DFT results

PBEsol run on Mg2Zn3Al2 (C2/m, No. 12) finished: E_f = 0.00 eV per atom
rev-vdW-DF2 run on TaMoS2Te2, Sc_Ta defect in a sheet, 1/6 substitution (remark: doubtful) finished: electron work function = 4.96 eV
PBEsol run on LaYFe2CGe2 (Cm), (010) surface, 6.0 Å film finished: magnetic moment per atom = 0.22 μB/atom
r2SCAN run on magnesium monoxide (MgO) (Ibam, No. 72) finished: lattice parameter a = 6.083 Å, cell length b = 21.39 Å, c lattice constant = 4.167 Å